Calculated properties

At the PW6B95-D3(BJ)//ωB97X-D3(BJ) level, the reaction of Zn(C$_2$H$_5$)$_2$ with SiHCl$_3$ to form Zn(SiCl$_3$)(C$_2$H$_5$) and C$_2$H$_6$ in the gas phase (remark: not checked against measurements) shows a 298 K reaction enthalpy of -64.7 kJ/mol. At the ωB97M(2)//PBE0-D3(BJ) level, the gas-phase reaction TaCp(CO)4 → TaCp(CO)3 + CO (remark: not checked against measurements; a ground state's spin is unsure) shows a ΔH_298K of reaction of 213.0 kJ/mol. At the rev-vdW-DF2//PBE0-D3(BJ) level, the gas-phase reaction Sc(Me-amd)3 → ScH(Me-amd)2 + CH3NC(CH3)NCH2 (Me-amd: N,N'-dimethylacetamidinate) (remark: not checked against measurements) shows a ΔH_298K of reaction of 301.8 kJ/mol. According to ωB97M-V//PBE0-D3(BJ), the gas-phase reaction Sn(OEt)4 → SnH(OEt)3 + MeCHO (remark: not checked against measurements) has a ΔH_298K for the reaction of 86.9 kJ/mol, a Gibbs free energy of reaction at 298 K and 1 bar of 32 kJ/mol, a Gibbs free energy of reaction at 500 K and 1 bar of -8 kJ/mol and a Gibbs free energy of reaction at 700 K and 1 bar of -49 kJ/mol. At the CCSD(T)//PBE0-D3(BJ) level, the gas-phase reaction Rh(hfac)(chd) + H2 → RhH(chd) + Hhfac (chd: 1,3-cyclohexadiene, hfac: hexafluoroacetylacetonato) (remark: not checked against measurements) shows a ΔH_298K for the reaction of 210.5 kJ/mol. At the ωB97M-V//ωB97X-D3(BJ) level, the gas-phase silylation Pt(acac)2 + Si2H6 → Pt(SiH3)(acac) + SiH3OC(CH3)(CHC(CH3)(O)) (acac: acetylacetonate) (remark: not checked against measurements; a species has a lower, rearranged form) shows a 298 K reaction enthalpy of 49.1 kJ/mol, a Gibbs free energy of the products relative to the reactants at 100 °C and 1 bar of 26.2 kJ/mol, a Gibbs free energy of the products relative to the reactants at 200 °C and 1 bar of 20.2 kJ/mol, a Gibbs free energy of the products relative to the reactants at 300 °C and 1 bar of 14.1 kJ/mol and a Gibbs free energy of the products relative to the reactants at 400 °C and 1 bar of 8.0 kJ/mol. At the PW6B95-D3(BJ)//ωB97X-D3(BJ) level, the gas-phase silylation HfCl4 + Si2H6 → Hf(SiH3)Cl3 + SiH3Cl (remark: not checked against measurements) shows a 298 K reaction enthalpy of 111.4 kJ/mol. According to r2SCAN-D4//ωB97X-D3(BJ), the protonolysis reaction TiBr4 + (CH3)2NNH2 → Ti(CH3N(CH3)NH)Br3 + HBr in the gas phase (remark: the same calculation in ωB97M-V missed its lab check on transition metals' reaction enthalpies) has a 298 K reaction enthalpy of -2.6 kJ/mol. According to CCSD(T)//ωB97X-D3(BJ), the reaction of RhH(CO)$_4$ with HCOOH to form Rh(HCOO)(CO)$_4$ and H$_2$ in the gas phase (remark: the same calculation in ωB97M-V missed its lab check on transition metals' reaction enthalpies) has a 298 K reaction enthalpy of 50.4 kJ/mol. According to r2SCAN-D4//PBE0-D3(BJ), the gas-phase reaction SiH3(NsBu2) → SiH2 + HNsBu2 (remark: not checked against measurements) has a ΔH_298K for the reaction of 280.1 kJ/mol. According to ωB97M(2)//PBE0-D3(BJ), the gas-phase reaction Ti(NEtMe)4 + H2S → Ti(NEtMe)3(SH) + HNEtMe (remark: not checked against measurements) has a ΔH_298K for the reaction of -46.5 kJ/mol. According to CCSD(T)//PBE0-D3(BJ), the gas-phase reaction SbH2(nPr) → SbH3 + propene (remark: not checked against measurements) has a ΔH_298K for the reaction of 91.0 kJ/mol. According to ωB97M-V//PBE0-D3(BJ), the gas-phase reaction CH3C(CH2)NCH2 → CH3CCH + CH2NH (remark: not checked against measurements) has a ΔH_298K of reaction of 144.8 kJ/mol. According to CCSD(T)//PBE0-D3(BJ), the gas-phase reaction BiH2(OEt) → BiH2(OH) + C2H4 (remark: not checked against measurements) has a ΔH_298K for the reaction of 59.5 kJ/mol. According to CCSD(T)//PBE0-D3(BJ), the gas-phase reaction Al(N(CH3)2)2(MeCp) → AlH(N(CH3)2)2 + cyclo[C(CH2)CHCHCHCH] (remark: not checked against measurements) has a ΔH_298K of reaction of 157.4 kJ/mol. According to ωB97M-V//ωB97X-D3(BJ), the gas-phase ligand exchange MoI4 + AlH3 → MoHI3 + AlH2I (remark: not checked against measurements) has a 298 K reaction enthalpy of -31.8 kJ/mol, a Gibbs free energy of the products relative to the reactants at 100 °C and 1 bar of -47.0 kJ/mol, a Gibbs free energy of the products relative to the reactants at 200 °C and 1 bar of -51.9 kJ/mol, a Gibbs free energy of the products relative to the reactants at 300 °C and 1 bar of -57.0 kJ/mol and a Gibbs free energy of the products relative to the reactants at 400 °C and 1 bar of -62.2 kJ/mol.